Calculated properties

GGA-PBEsol gives Ni3AuSb8 [R-3, #148] a formation energy of -0.19 eV/atom.